Simulation summary

monoclinic SnPt2MoTe8 in P2/m by r2SCAN+rVV10 (remark: doubtful: two programs disagree under rev-vdW-DF2) -> cell length c 11.58 Å
triclinic C8H8OS2 in P-1, (001) biaxial strain, ε = +1.5% by r2SCAN+D3(BJ)-ATM -> theoretical direct gap Eg,dir 2.268 eV
HfZrMoN2 in Cm by MACE-MPA-0 (machine-learned potential) -> enthalpy of formation -1.2 eV/atom
tetragonal PbAl2SnO6 in P4/mmm by rSCAN -> V/N 10 Å³ per atom
tetragonal Au2NiSn in P4/mmm by PBEsol -> compression modulus 134 GPa
tetragonal Ba2Ca2As2O in I4/mmm by MACE-MPA-0 (machine-learned potential) -> Hill-averaged shear modulus GH 28.42 GPa, E_Hill 68.72 GPa, elastic stiffness constant C11 83.95 GPa, elastic stiffness constant C12 31.04 GPa, elastic stiffness constant C13 15.67 GPa, elastic stiffness constant C33 67.18 GPa
tetragonal MgCdCu2Te4 in I-4m2 by r2SCAN -> near-Fermi-level density of states (DOS, window half-width ≈ 0.2 eV) 0.547 states/eV per atom
NdSb2O4Cl in P4/mmm by MACE-MPA-0 (machine-learned potential) -> V/N 16 Å³ per atom
tetragonal TiTaNiCu2 in P4/nmm, (110) biaxial strain, ε = -1.2% by BLYP -> theoretical band gap 0.0 eV
Cd3PbTe4 in Pm-3m by LDA -> νH 0.299, polycrystalline longitudinal sound velocity 3.475 km s⁻¹, speed of sound (shear waves, polycrystal) 1.859 km s⁻¹, Debye temperature (elastic) 203.4 K
tetragonal Al3B2As5 in I-4m2 by HSE06 -> me* 0.34 m₀
y-Y2Si2O7, (001) biaxial strain, ε = -1% by TASK -> theoretical band gap 7.7 eV